DFT results

| Compound | Symmetry | Case | expt. | Theory | Remark | Result |
|---|---|---|---|---|---|---|
| TiAl₃ | I4/mmm | Bi substituting for Ti (Bi_{Ti}) (site 2 of 2), 25% Bi | - | rev-vdW-DF2 | - | density of electronic states g(E) within roughly 0.4 eV on either side of the Fermi level 0.375 states/eV per atom |
| Ga₂Se₃ | I4₁md | - | Ga2Se3 (cubic, F-43m): formation enthalpy = -408.8 kJ/mol (298 K) | HSE06 | - | formation enthalpy -0.7 eV per atom |
| Y₂PtTe(11-20) surface | R-3m | 10.2 Å film | - | GGA-PBEsol | - | density of electronic states g(E) within roughly 0.2 eV on either side of the Fermi level 0.561 states/eV per atom |
| BeHg₂Te₃ | Cmc2₁ | - | - | HSE06 | - | formation enthalpy -0.3 eV per atom |
| Rh2NiAl | Fm-3m | - | - | r²SCAN | - | density of electronic states g(E) within roughly 0.4 eV on either side of the Fermi level 0.703 states/eV per atom; spin polarization around the Fermi energy -70.10 %; max. atomic spin moment m_s 1.099 μ_B |
| La4AgZn2Al | R-3m | (10-10) surface, 7.6 Å film | - | HSE06 | - | calculated energy gap 0.0 eV |
| AgSi₂As₃ | Cc | - | - | GGA-PBEsol | - | D_calc 4.890 g/cc; ⟨d_NN⟩ 2.374 Å; unit cell dimension a 6.832 Å; b 11.98 Å; unit-cell edge length c 6.782 Å; ∠(a, c) of the conventional cell 107.9 degrees |
| Co₂₁B₆Sn₂ | Fm-3m | Pt substituting for Co (Pt_{Co}) (12-fold site), 1 in 21 | - | GGA-PBEsol | - | unit cell dimension a 10.48 Å; average distance from the impurity site to the 12 nearest atoms 2.526 Å; change in average atomic volume 1.377 % |
| Ni₃Cu₂Ga(100) surface | Cmmm | 3.7 Å film | - | LDA | - | density of electronic states g(E) within roughly 0.2 eV on either side of the Fermi level 0.857 states/eV per atom |
| rock-salt GaN | Fm-3m | (110) surface, 10.5 Å film | bulk GaN (P63mc): band gap = 3.39 eV (300 K) | r²SCAN | doubtful: the gap is so narrow that the bands may be crossed or inverted | calculated energy gap 0.1 eV |
| Y₂VAsO₈(100) surface | I-4m2 | 7.1 Å film | - | HSE06 | - | calculated energy gap 5.1 eV |
| Al₅NAs₄(010) surface | Cm | 7.7 Å film | - | HSE06 | - | calculated minimum direct band gap 1.992 eV |
| TaMo3Se7Te | P1 | P substituting for Se (site 1 of 7), 1 in 14 | - | GAM | - | density of electronic states g(E) within roughly 0.4 eV on either side of the Fermi level 0.421 states/eV per atom |
| PbSi5Ge6 | P3m1 | - | - | r2SCAN+rVV10 | - | density of electronic states g(E) within roughly 0.4 eV on either side of the Fermi level 0.153 states/eV per atom |
| Au2AlGaGe2Se8 | C2 | - | - | TM | doubtful: it includes the strain energy of another functional's geometry | formation enthalpy -0.3 eV per atom |
| Cd₃Zn₂SeTe₄(100) surface | Imm2 | 8.8 Å film | - | HISS | - | electron affinity χ 3.5 eV |